Computed values

Calculations on HgTaF6 in P-1 with DD-r2SCANH with spin-orbit coupling yield a DD-r2SCANH minimum direct gap minus fundamental gap of 0.06 eV.